Within DFT (PBEsol), Sn_In (site 2 of 2) in rhombohedral AlIn2Sc2N5 (R3m, #160) (Sn doping level: 25%) (remark: doubtful) is found to have a calculated largest energy gap near the Fermi level of 0.283 eV.

A neutral C vacancy (site 2 of 3) in 6H-SiC (P63mc) (48-atom cell) was studied in WC, where its calculated largest energy gap near the Fermi level equals 0.656 eV and its calculated highest occupied to lowest unoccupied eigenvalue gap equals 0.062 eV. In experiments on undoped SiC (6H, P63mc), the band gap is 3.02 eV.